Computed values

1. HfZrGeSiO8 (space group I-4, no. 82), under uniaxial strain of -0.8% in the [001] direction: GGA-PBEsol volume per atom 9.9 Å³ per atom
2. fcc Au: DFT-LDA B_0 193 GPa; vs experiment: bulk modulus = 180 GPa (fcc)
3. InGaO3 (space group Cm, no. 8), under uniaxial strain of -1.6% in the [001] direction: GGA-PBEsol unit-cell edge length a 12.36 Å, lattice parameter b 3.183 Å, lattice parameter c 6.320 Å, calculated density 6.450 g/cm^3, mean nearest-neighbor separation 1.951 Å, minimum distance from O to its nearest neighbors 1.879 Å
4. Cs2LiSbI6 (space group P4/mmm, no. 123): DFT-LDA calculated density 4.814 g/cm^3, mean nearest-neighbor separation 3.086 Å, unit-cell edge length a 5.817 Å, lattice parameter c 11.78 Å, avg. NN distance at the I site (2 neighbors) 2.921 Å
5. Pb2ZrSnO6 (space group P4mm, no. 99), P4mm configuration, 33% heteroatomic pairs: GGA-PBE calculated density 8.196 g/cm^3, mean nearest-neighbor separation 2.162 Å
6. As4S3Se3, 2D sheet: HSE06@PBE computed band gap 1.50 eV
7. Co3Fe (space group C2/m), -1.2% biaxial strain in the (001) plane: GGA-PBEsol computed band gap 0.00 eV
8. GaAlP2 (space group Pmn2_1, no. 31): GGA-PBEsol volume per atom 20.3 Å³ per atom
9. YAg3 (space group Fm-3m, no. 225): GGA-PBE volume per atom 20.8 Å³ per atom
10. GePN3 (space group Amm2, no. 38): PBE+D3(BJ) reciprocal of the direction-averaged inverse hole effective mass 0.851 m₀
11. Ag2InSn (space group P-6m2), +1.5% uniaxial strain along [0001]: GGA-PBE unit-cell edge length a 3.300 Å, lattice parameter c 9.438 Å, calculated density 8.379 g/cm^3, mean nearest-neighbor separation 3.009 Å, minimum distance from Ag to its nearest neighbors 2.985 Å, first-shell Ag bond distance (max.) 3.300 Å
12. HfPtSe4 (space group P2/m, no. 10), under uniaxial strain of +0.5% in the [001] direction: PBE+D3(BJ) unit-cell edge length a 5.870 Å, lattice parameter b 3.740 Å, lattice parameter c 6.141 Å, calculated density 8.498 g/cm^3, mean nearest-neighbor separation 2.576 Å, minimum distance from Pt to its nearest neighbors 2.545 Å